When Hf3V3N (Fd-3m) is calculated with r²SCAN, the D(E_F) is 0.81 per eV per atom.
When Nb5GaSb2 (I4/mcm) is calculated with r²SCAN, the σ_abs/V for a small spherical nanoparticle in water at λ = 400–700 nm is 13 μm²/μm³ and the σ_abs/V for a small spherical nanoparticle in water at λ = 700–1350 nm is 4.4 μm²/μm³.
We ran r²SCAN on TaAuZn2 (P4mm) and found that its ρλ along the worst axis is 20.9 ×10⁻¹⁶ Ω m².
We ran r2SCAN shifted to the HSE06 gap on Pb3Ga10GeO20 (C2/m) and found that its refractive index n at 20° from [100] (λ = 589 nm) is 1.97, its n_b(589 nm) is 1.97 and its index of refraction at 589 nm for light polarized 39° from the c-axis is 1.99.